First-principles data

| formula | system | theory | remark | O 1s core-level shift (CLS) from the mean O binding energy in the pristine film [eV] |
|---|---|---|---|---|
| InGaZnO4 in the amorphous state | O atom (of a hydroxyl; neighbours Zn at 2.08 Å (which has 4 O), In at 2.22 Å (6 O), Zn at 2.26 Å (5 O); H at 0.969 Å; 0.97 Å from the defect) at interstitial H (charge -1; as a hydroxyl; nearest metals Zn at 2.4 Å, Zn at 2.5 Å, In at 2.6 Å, Zn at 3.0 Å and Ga at 3.4 Å) | HSE06 ΔSCF on r²SCAN geometries | a learned potential made the glass; metals trap two of the electrons, and in HSE06 such forms are almost never as stable as charge +1; without the cell's charged background, about 0.2 eV higher per unit of positive charge | 1.14 |